Computed values

compound; symmetry; theory; density of states within about 0.2 eV of the Fermi level [states/eV per atom]
Al3Sc2Au2Zn; P-4m2; DFT-HSE06; 0.302